r2SCAN+rVV10//rev-vdW-DF2 gives the dissociation of adsorbed CH3CH2OH into adsorbed CH3CHOH and H on CH2CHCH2-precovered Ru(0001) (2.9 CH2CHCH2 per nm²) (in-plane cell area 1.02 nm²) (remark: the same calculation in rev-vdW-DF2 missed its lab check on clean surfaces' barriers; any barrier to entering the layer is left out) an energy of the transition state relative to the gas-phase reactant of 0.06 eV.